{"formula": "Ga2SeS", "sg": "P2/m", "xc": "rVV10", "harmonic mean of the directional hole effective masses [mₑ]": 0.197}
{"formula": "BiAs7Se12", "sg": "Pm", "xc": "r2SCAN", "remark": "doubtful", "harmonic mean of the directional hole effective masses [mₑ]": 1.146}
{"formula": "Al2GaIn2B3P8", "sg": "P222", "xc": "MGGAC", "harmonic mean of the directional hole effective masses [mₑ]": 0.313}
{"formula": "MgLiNaTe2", "sg": "Cm", "xc": "r2SCAN", "harmonic mean of the directional hole effective masses [mₑ]": 0.699, "GH [GPa]": 13.84, "polycrystalline Young's modulus (Hill) [GPa]": 35.08, "polycrystalline Poisson's ratio ν (Hill average)": 0.267, "isotropic aggregate VP [km s⁻¹]": 3.456, "polycrystalline transverse sound velocity [km s⁻¹]": 1.949}
{"formula": "Cd2BeO3", "sg": "Cmc2_1", "xc": "r2SCAN+D3(BJ)-ATM", "harmonic mean of the directional hole effective masses [mₑ]": 1.360}
{"formula": "In3Al2NP4", "sg": "Cm", "xc": "LDA", "harmonic mean of the directional hole effective masses [mₑ]": 0.152}
{"formula": "In2S3 (diindium trisulfide)", "sg": "Cm", "case": "sheet, number of layers: 3", "xc": "rVV10", "remark": "doubtful", "harmonic mean of the directional hole effective masses [mₑ]": 2.144}
{"formula": "GaB2P2Sb", "sg": "P3m1", "xc": "HLE16", "harmonic mean of the directional hole effective masses [mₑ]": 0.265}
{"formula": "HfPt2S2Se4", "sg": "C2/m", "xc": "r2SCAN+D3(BJ)", "harmonic mean of the directional hole effective masses [mₑ]": 0.845}
{"formula": "CsHBr2", "sg": "I4/mcm", "xc": "SCAN", "harmonic mean of the directional hole effective masses [mₑ]": 1.247}
{"formula": "MgBaS2", "sg": "Pmmn", "xc": "r2SCAN+D4+SOC", "harmonic mean of the directional hole effective masses [mₑ]": 0.630}
{"formula": "Sn2GeS2Se4", "case": "sheet", "xc": "PBEsol", "harmonic mean of the directional hole effective masses [mₑ]": 0.393}
{"formula": "HfMgN2", "sg": "P3m1", "xc": "AK13", "remark": "doubtful", "harmonic mean of the directional hole effective masses [mₑ]": 0.609}
{"formula": "HfCs2Cl5I", "sg": "I4mm", "xc": "PBEsol", "harmonic mean of the directional hole effective masses [mₑ]": 0.898, "GH [GPa]": 5.91, "polycrystalline Young's modulus (Hill) [GPa]": 14.92, "elastic modulus C11 [GPa]": 19.83, "elastic modulus C12 [GPa]": 5.42, "elastic modulus C13 [GPa]": 7.41}
{"formula": "BiAlSr2O6", "sg": "I4/m", "xc": "EV93", "remark": "doubtful", "harmonic mean of the directional hole effective masses [mₑ]": 1.306}
{"formula": "TaCa3N3", "sg": "Cmcm", "xc": "BLYP", "remark": "doubtful", "harmonic mean of the directional hole effective masses [mₑ]": 0.616}
{"formula": "AlInBaTe4", "sg": "P4/nbm", "xc": "r2SCAN", "harmonic mean of the directional hole effective masses [mₑ]": 0.758}
{"formula": "InSb5Se4Te5", "sg": "Cm", "case": "sheet, 2 layers", "xc": "LDA", "harmonic mean of the directional hole effective masses [mₑ]": 0.368}
{"formula": "Hf2SeS3", "sg": "Pm", "xc": "r2SCAN+D3(BJ)", "harmonic mean of the directional hole effective masses [mₑ]": 0.363, "GH [GPa]": 22.34, "polycrystalline Young's modulus (Hill) [GPa]": 55.66, "mixing energy relative to HfS2 and HfSe2 in the R-3m structure [meV/atom]": 1.819, "polycrystalline Poisson's ratio ν (Hill average)": 0.246}
{"formula": "AlZn2AgSe4", "sg": "Fmm2", "xc": "optPBE-vdW", "harmonic mean of the directional hole effective masses [mₑ]": 0.277}
{"formula": "Ca4H2F2Br3Cl", "sg": "Fmm2", "xc": "HSE06+D3(BJ)", "remark": "doubtful", "harmonic mean of the directional hole effective masses [mₑ]": 1.377}
{"formula": "SnSr2P2", "sg": "Cmc2_1", "xc": "r2SCAN", "harmonic mean of the directional hole effective masses [mₑ]": 0.373}
{"formula": "SnGeSe2", "sg": "P21/c", "xc": "r2SCAN+rVV10", "harmonic mean of the directional hole effective masses [mₑ]": 0.359}
{"formula": "SnPt2Se6", "sg": "P-31m", "case": "sheet, 1 layer", "xc": "LDA", "remark": "doubtful", "harmonic mean of the directional hole effective masses [mₑ]": 0.798}